Simulation summary

Formula; Case; Method; Remark; lg of the substrate-to-substrate uptake rate ratio, Cu(111) divided by Si2N2O, T = 150 °C; lg of the substrate-to-substrate uptake rate ratio, Cu(111) divided by Si2N2O, T = 250 °C; lg of the substrate-to-substrate uptake rate ratio, Cu(111) divided by Si2N2O, T = 350 °C
bare Cu(111) versus amorphous Si2N2O with 1.7 NH2, 3.4 OH and 3.4 NH per nm²; initial uptake of (cyclopentadienyl)tris(dimethylamido)hafnium with no inhibitor, precursor supplied at 10 Pa; transition-state theory on rev-vdW-DF2//r2SCAN+rVV10 (no better than guessing on published processes); "this method missed its lab check on sticking probabilities; first steps on ideal surfaces, not a film's selectivity; one patch of a glass that a learned potential made; the slab has a lower form; this approach missed its lab check on selectivity; uptake on Cu(111) may be too high"; -1.6; -2.3; -2.2